Calculated properties

r2SCAN with spin–orbit coupling gives free holes in BaAg$_2$O$_4$ (I4$_1$/a) (remark: The undoped crystal's own electrons and holes change the coefficient by 10 μV/K or more up to 10¹⁹ per cm³ at 900 K, and the second set's often at heavier doping and lower temperature too. Those values hang on the gap, and on giving electrons and holes the same relaxation time. r2SCAN usually makes a gap too narrow. HSE06 gives these bands a gap of 2.45 eV; The holes are so heavy that they may hop rather than move in bands, which the calculation assumes) a thermopower at 900 K for a doping level of 1e+18 cm⁻³ of 450 μV/K, a thermopower at 900 K for a doping level of 1e+19 cm⁻³ of 683 μV/K, a thermopower at 900 K for a doping level of 1e+20 cm⁻³ of 500 μV/K and a thermopower at 900 K for a doping level of 1e+21 cm⁻³ of 302 μV/K.
r2SCAN with spin–orbit coupling predicts that holes in TiCoRuAl (F-43m) (remark: The undoped crystal's own electrons and holes change the coefficient by 10 μV/K or more up to 10¹⁹ per cm³ at 300 K, up to 10²⁰ at 600 K and up to 10²⁰ at 900 K, and the second set's often at heavier doping and lower temperature too. Those values hang on the gap, and on giving electrons and holes the same relaxation time. HSE06 gives these bands a gap of 0.80 eV) has a thermopower at 900 K for a doping level of 1e+18 cm⁻³ of 14 μV/K, a thermopower at 900 K for a doping level of 1e+19 cm⁻³ of 21 μV/K, a thermopower at 900 K for a doping level of 1e+20 cm⁻³ of 86 μV/K and a thermopower at 900 K for a doping level of 1e+21 cm⁻³ of 94 μV/K.